compound  system  theory  remark  energy relative to bulk rutile (P42/mnm) [meV per cation]
a free-standing (001) film of 3 cation layers cut from brookite (Pbca) TiO2  indexed on a 9.2 × 5.4 × 5.1 Å cell, bare  PBEsol on r2SCAN+rVV10 geometries  not checked against measurements; it may have no barrier to the lower form; these methods wrongly put other TiO2 phases below rutile; only metastable  571.2